DFT results

ωB97M-V/SMD//B3LYP-D4 gives the aqueous cleavage of the Si-O bond of Si(C(CH3)3)(OH)2-OSiH3 (a cluster model of a low-k film or a silane's monolayer) by acid hydrolysis with H3O⁺ (3 additional explicit H₂O, etchant at 1 mol L⁻¹, associative reaction path) (remark: this method missed its lab check; the change with temperature is unreliable; probably too high, as the hydronium must stay beside the bond) a ΔG‡ at 80 °C (maximum rise in G from the reactants or any prior minimum) of 114.8 kJ mol⁻¹, a per-bond log10 TST rate (rate in s⁻¹) for 1 M etchant at T = 80 °C of -4.1, a ΔG‡ at 160 °C (maximum rise in G from the reactants or any prior minimum) of 132.0 kJ mol⁻¹ and a per-bond log10 TST rate (rate in s⁻¹) for 1 M etchant at T = 160 °C of -3.0. optB88-vdW//rev-vdW-DF2 gives SiF2N(CH3)2(a) → N(CH3)2(a) + SiF2(a), CoSi2(110), Co/Si termination (remark: not checked against measurements) a surface reaction energy ΔE, each adsorbate in its own cell of 0.19 eV. r2SCAN+rVV10 gives the band of the Si-O stretch of OH bonded to Si (mixed with the motion of the slab's own bonds; bend of OH bonded to Si; the higher in wavenumber of 2 such; 5 modes per cell) at the reacting site after the step O-H* + HfCp2Cl2 → O-Hf(C5H5)2Cl* + HCl on α-cristobalite SiO2(101) with 4.9 single silanols per nm² (1.6 nm² cell) (remark: not checked against measurements; the product may have lower forms) an infrared intensity per cell for polarization perpendicular to the surface of 150 km/mol. optB86b-vdW on r2SCAN geometries predicts that migration of the Fe interstitial in Ti2N [P4_2/mnm] (remark: not checked against measurements) has a migration energy along [001] of 0.31 eV, an upper-bound activation energy for migration in three dimensions of 2.29 eV and a dissolution energy of Fe at the rate-limiting saddle point (reference: bulk iron) of 3.32 eV.